DFT results

Formula	Symmetry	Method	Absorptive part of the interband relative permittivity at 0.5 eV	Absorptive part of the interband relative permittivity at 0.75 eV	Absorptive part of the interband relative permittivity at 1 eV	Absorptive part of the interband relative permittivity at 1.25 eV	Absorptive part of the interband relative permittivity at 1.5 eV	Absorptive part of the interband relative permittivity at 2 eV
PdCuGa5	No. 15	DFT-r2SCAN	131	83	64	61	52	33